DFT results

When trigonal Pt2ZrS2Te4 (P3m1) (ε_biax = +0.75% in the (0001) plane) is calculated with HISS, the density of states within about 0.2 eV of the Fermi energy is 0.195 states/eV per atom.

When hexagonal Ga2Rh3Y (P6/mmm) is calculated with rev-vdW-DF2 (remark: doubtful), the density of states within about 0.2 eV of the Fermi energy is 0.600 states/eV per atom.

We ran r2SCAN on rhombohedral MoNbTa2C3 (R3m) and found that its density of states within about 0.2 eV of the Fermi energy is 0.433 states/eV per atom.

We ran PBEsol+SOC on hexagonal InHf4C2Se (P-6m2) and found that its density of states within about 0.2 eV of the Fermi energy is 0.186 states/eV per atom.

When rhombohedral Pb6Sn3Si (R3m) is calculated with PBEsol, the density of states within about 0.2 eV of the Fermi energy is 0.230 states/eV per atom.

We ran LDA on tetragonal Pt2FeMg (P4/mmm) (ε_biax = +1% in the (001) plane) and found that its density of states within about 0.2 eV of the Fermi energy is 0.547 states/eV per atom, its Fermi-surface average of vF is 4.684 10⁵ m/s, its spin polarization ratio near the Fermi energy is -49.57 % and its largest local magnetic moment (spin contribution) is 2.976 μ_B.

When trigonal Si4CGe3 (P3m1) is calculated with r2SCAN+rVV10, the density of states within about 0.2 eV of the Fermi energy is 0.104 states/eV per atom.

When rock-salt vanadium monocarbide ([110], [001] shear strain component = +2.25%) is calculated with r2SCAN, the density of states within about 0.2 eV of the Fermi energy is 0.542 states/eV per atom, the Fermi-surface average of vF is 4.852 10⁵ m/s, the strain energy per atom is 2.938 meV/atom and the shear stress τ is 4.734 GPa.

When LuNi2Si2 (I4/mmm) (-2% uniaxial strain along [100]) is calculated with HSE03+SOC, the density of states within about 0.2 eV of the Fermi energy is 0.458 states/eV per atom, the strain energy per atom is 3.338 meV/atom and the longitudinal stress in uniaxial tension (+) or compression (−) is -3.718 GPa.

We ran PBEsol on Zr3C2 (P-3m1) and found that its density of states within about 0.2 eV of the Fermi energy is 0.478 states/eV per atom.

We ran LDA on tetragonal Zn2Sr3Ba (P4mm) and found that its density of states within about 0.2 eV of the Fermi energy is 0.793 states/eV per atom.

We ran r2SCAN on tetragonal Ni2Mg2Ca (I4/mmm) and found that its density of states within about 0.2 eV of the Fermi energy is 0.452 states/eV per atom, its intraband plasma frequency ωp (isotropic average) is 4.592 eV, its basal-plane Drude plasma energy ħω_p is 4.155 eV, its ωp ∥ c is 5.359 eV, its direction-averaged ρλ is 13.80 10⁻¹⁶ Ω m² and its product of resistivity and electron mean free path in the ab plane is 17.96 10⁻¹⁶ Ω m².

When La2Sc3P4As (Imm2) (+1.6% biaxial strain in the (010) plane) is calculated with PBEsol, the density of states within about 0.2 eV of the Fermi energy is 0.135 states/eV per atom, the strain energy per atom is 7.079 meV/atom and the mean in-plane stress (negative in compression) is 3.110 GPa.

We ran LDA on α-iron disilicide (+2% uniaxial deformation along [001]) and found that its density of states within about 0.2 eV of the Fermi energy is 0.391 states/eV per atom, its Fermi-surface average of vF is 2.606 10⁵ m/s, its strain energy per atom is 6.474 meV/atom and its longitudinal stress in uniaxial tension (+) or compression (−) is 8.613 GPa.

When tetragonal ZnNb2Zr2 (I4/mmm) is calculated with SCAN, the density of states within about 0.2 eV of the Fermi energy is 1.010 states/eV per atom.

When Ti2Ru2NiCuAl2 (P-4m2) is calculated with LAK, the density of states within about 0.2 eV of the Fermi energy is 0.697 states/eV per atom.

When tetragonal Ag2RhMg3 (P4/mmm) is calculated with PBEsol, the density of states within about 0.2 eV of the Fermi energy is 0.295 states/eV per atom, the G_Hill is 42.18 GPa, the modulus of elasticity (Hill average) is 108.6 GPa, the second-order elastic constant C11 is 133.2 GPa, the second-order elastic constant C12 is 61.37 GPa and the second-order elastic constant C13 is 70.99 GPa.

We ran PBEsol on CoNiB2 (Pmn21) and found that its density of states within about 0.2 eV of the Fermi energy is 0.456 states/eV per atom, its G_Hill is 139.5 GPa, its modulus of elasticity (Hill average) is 363.0 GPa, its Poisson's ratio (Voigt–Reuss–Hill average) is 0.301, its polycrystalline longitudinal sound velocity is 8.082 km s⁻¹ and its polycrystalline transverse sound velocity is 4.310 km s⁻¹.

We ran HSE06 on rhombohedral VWC2 (R-3m) (constrained to the WTiC2 lattice) and found that its density of states within about 0.2 eV of the Fermi energy is 0.446 states/eV per atom and its Fermi-surface average of vF is 6.947 10⁵ m/s.

When hexagonal PbFe3Sb2 (P-6m2) is calculated with AM05, the density of states within about 0.2 eV of the Fermi energy is 0.888 states/eV per atom, the spin polarization ratio near the Fermi energy is -45.18 % and the largest local magnetic moment (spin contribution) is 2.521 μ_B.

When cubic GaMn (P213) (P = 10 GPa) is calculated with PBEsol, the density of states within about 0.2 eV of the Fermi energy is 0.806 states/eV per atom, the spin polarization ratio near the Fermi energy is -15.96 % and the largest local magnetic moment (spin contribution) is 1.723 μ_B.

When tetragonal CuGeP2 (I-42d) is calculated with HSE12, the density of states within about 0.2 eV of the Fermi energy is 0.404 states/eV per atom.

We ran r2SCAN on tetragonal HgAgSbO4 (I-4) and found that its density of states within about 0.2 eV of the Fermi energy is 0.105 states/eV per atom.

When rhombohedral CoRu4Mo (R3) (ε_biax = +1.6% in the (0001) plane) is calculated with WC, the density of states within about 0.2 eV of the Fermi energy is 1.197 states/eV per atom.

When orthorhombic Al3AgTi2 (Cmmm) is calculated with HISS, the density of states within about 0.2 eV of the Fermi energy is 0.251 states/eV per atom.

When tetragonal MoWTiTa (P4mm) is calculated with SCAN+rVV10, the density of states within about 0.2 eV of the Fermi energy is 1.178 states/eV per atom and the Fermi-surface average of vF is 4.732 10⁵ m/s.

When tetragonal V2Ba2Se2OF2 (I4/mmm) is calculated with BEEF-vdW (remark: not the ground state), the density of states within about 0.2 eV of the Fermi energy is 0.439 states/eV per atom, the spin polarization ratio near the Fermi energy is 73.10 % and the largest local magnetic moment (spin contribution) is 2.417 μ_B.

We ran mBEEF on cubic CuMo3 (Pm-3n) (constrained to the Mo3Al lattice) (remark: doubtful: the average over energy may be far from the value at the Fermi level itself, and can even change the other way) and found that its density of states within about 0.2 eV of the Fermi energy is 0.736 states/eV per atom.

We ran r2SCAN on tetragonal AlCuAgPt (P42/mmc) and found that its density of states within about 0.2 eV of the Fermi energy is 0.391 states/eV per atom.

We ran PBEsol on VO (P4/nmm) (+0.75% shear strain between [100] and [001]) and found that its density of states within about 0.2 eV of the Fermi energy is 0.721 states/eV per atom, its Fermi-surface average of vF is 3.555 10⁵ m/s, its strain energy per atom is 0.026 meV/atom and its shear stress τ is 0.165 GPa.

We ran rVV10 on Ti2S2SeTe (P3m1) and found that its density of states within about 0.2 eV of the Fermi energy is 0.369 states/eV per atom, its G_Hill is 20.40 GPa, its modulus of elasticity (Hill average) is 51.66 GPa, its second-order elastic constant C11 is 103.9 GPa, its second-order elastic constant C12 is 28.17 GPa and its second-order elastic constant C13 is 14.90 GPa.

When cubic indium(II) telluride (Fm-3m) ([111] axis strained by -3%, remaining dimensions unchanged) is calculated with N12, the density of states within about 0.2 eV of the Fermi energy is 0.465 states/eV per atom, the Fermi-surface average of vF is 9.886 10⁵ m/s, the strain energy per atom is 5.452 meV/atom and the longitudinal stress in uniaxial tension (+) or compression (−) is -1.854 GPa.